metal-ferroelectric-metal stack of (001)-oriented P4mm PbTiO₃ and Pt(001) electrodes at zero bias, 9 cation planes thick, ending in PbO, fcc Pt strained to fit the film, abrupt single-domain model by r2SCAN+rVV10 (remark: not checked against measurements) -> electrode ε2 (lower principal value, matched to film, tensile +) -1.4 %, maximum principal strain of the electrode matched to the film (tensile positive) -1.4 %
a shorted capacitor of wurtzite Al0.67Sc0.33N (0001) between Al(111) electrodes, 8 cation planes thick, ordered alloy with zigzag chains of the rarer cation, fcc Al strained to fit the film, abrupt single-domain model by r2SCAN+rVV10 (remark: not checked against measurements) -> electrode ε2 (lower principal value, matched to film, tensile +) 0.0 %, maximum principal strain of the electrode matched to the film (tensile positive) 0.5 %